Mg3ZnO4 in R-3m, -0.5% uniaxial strain along [0001] by PBE (remark: doubtful) -> mean transverse strain 0.086 %
CsPtFeF5 in Imma by PBE+U -> largest spin moment on one atom 3.780 μB
GaAl$_4$N$_5$ in R3m by PET-OMat-S (machine-learned potential) -> energy of formation -1.26 eV/atom
rutile TiO2 in P42/mnm, +1% uniaxial strain along [100] by PBE -> energy relative to the unstrained cell 0.453 meV/atom, uniaxial stress, positive in tension 1.431 GPa
SnSe2, sheet by LDA -> ionization energy 6.18 eV
BaMgHfTiO$_6$ in Pmmm by PBEsol -> volume 12.8 Å³/atom
tungsten telluride, ultrathin sheet, -0.8% in-plane uniaxial strain perpendicular to the shortest lattice vector by PBE (remark: without LO-TO splitting) -> top optical phonon 237 cm-1
PtCu in Pm$\bar{3}$m by LDA -> density of states within about 0.2 eV of the Fermi level 1.042 states/eV per atom, mean Fermi velocity 3.218 10⁵ m/s, energy relative to the P3m1 structure 6.82 meV/atom
β-trisilicon tetranitride, +0.8% equibiaxial strain in (0001) by GFN1-xTB (tight binding) -> energy relative to the unstrained cell 1.861 meV/atom, mean in-plane stress, positive in tension 3.252 GPa
BaCaTi$_2$O$_6$ in P4/mmm by PBEsol -> density 5.133 g/cm³, mean distance to the nearest neighbour 2.097 Å, lattice constant a 3.911 Å, lattice constant c 7.806 Å, mean distance from the Ca site to its 12 nearest neighbours 2.717 Å
HfTlAlBi$_2$ in P$\bar{4}$m2, -0.8% equibiaxial strain in (100) by PET-OMAD-S (machine-learned potential) -> energy relative to the unstrained cell 0.706 meV/atom, mean in-plane stress, positive in tension -0.477 GPa
RuCoAl2 in P21 by LDA -> shortest distance from Ru to its first shell of neighbours 2.434 Å, longest distance from Ru to its first shell of neighbours 2.882 Å
Ba4GaTaO8 in C2/m by RPBE (remark: doubtful) -> mean electron mass 1.40 m_e
CdZn3Se4 in P3m1 by PBE -> density 5.167 g/cm³, mean distance to the nearest neighbour 2.505 Å, lattice constant a 4.126 Å, lattice constant c 13.62 Å, mean distance from the Se site to its 4 nearest neighbours 2.538 Å
CdSiBi2 in P3m1 by r2SCAN+rVV10 -> calculated band gap 0.00 eV
ScBa2NbO6 in P4/mmm, +1.5% biaxial strain in the (001) plane by PBEsol (remark: doubtful) -> hole mass (harmonic mean over directions) 1.562 m_e